Simulation summary

Si4Ge3C (P-43m) was studied in PET-MAD-S 1.6 (machine-learned potential), where its V/N equals 18.0 Å^3/atom.
HfAu$_{2}$ intermetallic (I4/mmm, No. 139) (at 4 GPa) was studied in r²SCAN (remark: without LO-TO splitting), where its top zone-centre optical mode equals 152 cm^-1.
Within LDA, ordered PbZr$_{0.5}$Ti$_{0.5}$O$_{3}$ (P4mm, No. 99) (ε$_{biax}$ = +1% in the (001) plane) is found to have a strain perpendicular to the (001) plane of -1.223 %.
beryllium gold oxide (BeAu$_{4}$O$_{6}$) (R$\bar{3}$m, No. 166) was studied in PBE, where its ρ$_{calc}$ equals 8.848 g/cm^3, its ⟨d$_{NN}$⟩ equals 1.987 Å, its unit-cell parameter a equals 6.821 Å and its mean first-shell distance at the Au site equals 2.216 Å.
Ba4ScSbTa2O12 (P4/mmm) (+1% uniaxial strain along [110]) was studied in PBEsol, where its density of states within about 0.4 eV of the Fermi energy equals 0.128 states/eV per atom, its strain energy equals 1.177 meV atom⁻¹ and its uniaxial normal stress (compression negative) equals 2.574 GPa.
Within HSE06, titanium tungsten oxide (TiWO$_{5}$) (Pmn2$_{1}$, No. 31) is found to have a calculated energy band gap of 2.45 eV.
cesium scandium bromide (Cs$_{3}$ScBr$_{6}$) (Fm$\bar{3}$m, No. 225) was studied in PBEsol (remark: doubtful), where its effective mass of electrons equals 1.78 m0.
Within PBEsol, LuNbO4 (P-4m2) (remark: doubtful) is found to have a lattice parameter c of 5.235 Å.